Simulation summary

With revPBE, we obtain for t-hafnium(IV) oxide (remark: doubtful: it includes the strain energy of another functional's geometry) an energy relative to the P21/c structure of 57.13 meV/atom.